| formula | symmetry | system | method | remark | calculated band-gap energy [eV] | expt. |
|---|---|---|---|---|---|---|
| zinc-blende aluminum phosphide | F-43m | - | r2SCAN | - | 1.93 | band gap = 2.45 eV (300 K) |
| AlMgBr<sub>6</sub> | Fm-3m | - | rSCAN | - | 0.00 | - |
| Cr<sub>2</sub>ZrSiC<sub>4</sub> | P3m1 | - | optB88-vdW | - | 0.00 | - |
| Sn<sub>2</sub>CdS<sub>3</sub> | I4/mmm | - | HSE06 | - | 0.00 | - |
| Cd<sub>6</sub>Cs<sub>3</sub>Rb<sub>3</sub>AsP<sub>5</sub> | P31m | - | PBEsol | - | 0.19 | - |
| LiBa4Bi3O12 | Im-3m | - | r2SCAN | doubtful: two programs disagree under PBEsol | 0.91 | - |
| Mg<sub>6</sub>Te<sub>5</sub>Se | C2/m | -1.2% uniaxial strain along [010] | PBEsol | - | 0.44 | - |
| MnAl12 | Im-3 | at 20 GPa | HSE06 | - | 0.00 | - |